Simulation summary

Crystal & Symmetry & Theory & Remark & Energy of mixing from Pd and Ru in the Fm-3m structure [meV/atom] \\
\hline
RuPd3 & Pm-3m & rSCAN & doubtful: it includes the strain energy of another functional's geometry & 185.6 \\